Calculated properties

Crystal, System, Method, Remark, XPS chemical shift of Al 2p3/2 from the substrate component [eV], Initial-state contribution to the substrate-referenced aluminum 2p3/2 binding-energy shift [eV], Final-state (screening) contribution to the Al 2p3/2 binding energy shift from the substrate line [eV]
amorphous Al2O3 with a surface fluorine density of 7.2 nm⁻², "surface Al atom (bonded to 2 F and O, and to 2 F of the adsorbate; 0.9 Å below the adsorbate-free surface's top heavy atom) beside reacted NF3 (split into NO (with O from the slab, with no bond to the surface) and 3 × F (on Al)), surface coverage 0.90 nm⁻²", r²SCAN ΔSCF on r²SCAN+rVV10 geometries, "its lab check passed, but had no case like this; one small patch, and a learned potential made the glass; the surface is metastable, as it has a lower form; other products may be lower", 0.86, 0.30, 0.56